- SrTi2O5 in C2, holes: HSE06 + spin-orbit coupling S at carrier concentration 1e+18 cm⁻³ and T = 600 K 729 uV/K, S at carrier concentration 1e+19 cm⁻³ and T = 600 K 530 uV/K, S at carrier concentration 1e+20 cm⁻³ and T = 600 K 331 uV/K, S at carrier concentration 1e+21 cm⁻³ and T = 600 K 125 uV/K
- Na2PdC2 in P-3m1: r2SCAN ε_s 10.6
- LaCuSe2 in P2_1/c: HSE06 + spin-orbit coupling intrinsic carrier density at 900 K 1.5e+15 cm⁻³
- Co5FeS8 in F-43m: r2SCAN mean phonon frequency 269 cm^-1, Debye temperature from the first moment of the phonon density of states 516 K, width of the widest forbidden frequency range between phonon bands 0 cm^-1, zero-point vibrational energy 50.0 meV/atom, constant-volume specific heat capacity at 298 K 0.496 J/g·K
- ZrTe4 in P4/mcc: r2SCAN+rVV10 atomic volume 31.5 Å^3/atom
- Cu2Cr3HfS8 in Pmna: r2SCAN rms vibrational amplitude of Hf in the a direction at 298 K 0.090 angstrom, square root of the b-axis mean-square displacement of Hf at 298 K 0.087 angstrom, rms displacement of Hf along c at 298 K 0.092 angstrom, rms vibrational amplitude of S in the a direction at 298 K 0.080 angstrom, square root of the b-axis mean-square displacement of S at 298 K 0.081 angstrom, rms displacement of S along c at 298 K 0.081 angstrom
- Sr3CdPtO6 in R-3c, evaluated at temperature T = 300 K: r2SCAN median mean free path of heat carriers 28 nm, median group velocity of heat-carrying phonons 2.7 km s⁻¹, median phonon lifetime (heat-carrying modes) 8.7 ps
- Rb2In3 in I4/mmm: r2SCAN (remark: without LO-TO splitting) highest Γ-point phonon frequency 201 cm^-1
- Y2Pd4P3 in I-4m2: r2SCAN atomic volume 17.6 Å^3/atom
- Cs4K2CuSi2O8 in P4_2/mnm: r2SCAN mean onsite force constant of the cesium atoms 41 N/m, mean onsite force constant of the potassium atoms 53 N/m, mean onsite force constant of the copper atoms 234 N/m, mean onsite force constant of the silicon atoms 684 N/m, mean onsite force constant of the oxygen atoms 229 N/m
- Ga7S10 in R32: r2SCAN high-frequency dielectric constant 5.23, ionic permittivity 3.30, refraction index 2.29, Δn 0.100, optical reflectivity at photon energies below E_g 0.153, optical polarizability 53.8 Å³ per formula unit
- CdZn2S3 in Cc: r2SCAN (remark: signs depend on the cell's orientation) piezoelectric strain coefficient d11 -2.3 pC/N, piezoelectric strain coefficient d12 2.4 pC/N, piezoelectric strain coefficient d13 0.0 pC/N, piezoelectric strain coefficient d15 -2.5 pC/N, piezoelectric strain coefficient d24 -2.7 pC/N, piezoelectric strain coefficient d26 4.6 pC/N